1. InGaZnO4 (space group R3m), (11-20) surface, 6.7 Å film: GGA-PBE mean NN distance 1.961 Å, separation of the film's two opposite outermost atomic planes 5.296 Å, shortest interatomic contact 1.867 Å
2. MnP-type IrSi (space group Pnma), (0 0 1) face, 6.3 Å thick: GGA-PBEsol mean NN distance 2.376 Å, separation of the film's two opposite outermost atomic planes 5.210 Å, shortest interatomic contact 2.365 Å